According to harmonic transition-state theory on optB88-vdW//rev-vdW-DF2, the surface reaction N2H4(ads) → 2 NH2(ads) on Ru(10-15) with 1.8 preadsorbed Cp ligands per nm² (1.69 nm² surface supercell) (remark: the same calculation in rev-vdW-DF2 missed its lab check on clean surfaces' barriers) has a log10(k1/s⁻¹), forward step, T = 200 °C of 12.0, a log10(k1/s⁻¹), forward step, T = 300 °C of 12.2, a log10(k1/s⁻¹), forward step, T = 400 °C of 12.4 and a log10 of the reverse rate constant in s⁻¹ at 300 °C, per site at unit coverages of -10.0.
At the harmonic transition-state theory on r²SCAN+rVV10//rev-vdW-DF2 level, the decomposition of surface-bound NH3 to surface-bound NH2 and hydrogen adatom on Rh(100) (remark: the same calculation in rev-vdW-DF2 missed its lab check on barriers) shows a log10(k1/s⁻¹), forward step, T = 200 °C of 3.2, a log10(k1/s⁻¹), forward step, T = 300 °C of 4.7, a log10(k1/s⁻¹), forward step, T = 400 °C of 5.8, a log10 of the reverse rate constant in s⁻¹ at 300 °C, per site at unit coverages of 2.3 and a log10 of the fraction of gas-phase collisions with the surface that lead to reaction at 300 °C of -0.2.